Simulation summary

compound; symmetry; system; method; remark; result
Ti5TaRu6; Immm; (001) surface, 13.0 Å film; HSE06; doubtful: it includes the strain energy of another functional's geometry; surface energy 2.85 J/m²
Ba2GeMg2Si; Pmc21; -; revM06; -; V/N 28.0 Å³/atom
Mg5Pt3; I4/mcm; (101) surface, 4.7 Å film; N12; doubtful: it includes the strain energy of another functional's geometry; surface energy 1.21 J/m²
Rb2K2LiAgAs2; P-1; -; PBEsol; -; bulk modulus B 19 GPa